First-principles data

With DFT-PBEsol, we obtain for La3Y3Ta2O14 in Pm (remark: doubtful) an effective mass of electrons of 1.56 m_0.